Calculated properties

Calculations on Au₄In₇Sb (Amm2) (at 2 gigapascals) with PBEsol yield a longest distance from Sb to its first shell of neighbours of 2.829 Å and a change in volume of -2.502 %.

With PET-MAD-S 1.6 (machine-learned potential), we obtain for LiCu₄PBi₂ (P4/mmm) (remark: without LO-TO splitting) a highest zone-center phonon frequency of 404 cm⁻¹.

Calculations on ScSbO4 (I41/amd) with MACE-MPA-0 (machine-learned potential) yield a shear modulus (Hill average) of 50.63 GPa, a Young's modulus (Hill average) of 136.6 GPa, an elastic constant C11 of 231.7 GPa, an elastic constant C12 of 87.49 GPa, an elastic constant C13 of 106.9 GPa and an elastic constant C33 of 304.8 GPa.

With PET-OMat-S (machine-learned potential), we obtain for AlGa₂N₃ (Imm2) (at 8 gigapascals) a volume of 10.9 Å³ per atom.